{"formula": "gas-phase dissociative ionization e⁻ + CuCp(C2Me2) → Cu(C2Me2)⁺ + Cp + 2 e⁻", "case": "C2Me2: 2-butyne", "xc": "ωB97M-V//ωB97X-D3(BJ)", "remark": "not checked against measurements", "thermochemical onset at 0 K [eV]": 9.13}
{"formula": "cubic titanium nitride (TiN)", "sg": "Fm-3m, no. 225", "case": "Li interstitial defect", "xc": "r²SCAN", "remark": "not checked against measurements", "solution energy of Li relative to bulk Li [eV]": 4.13}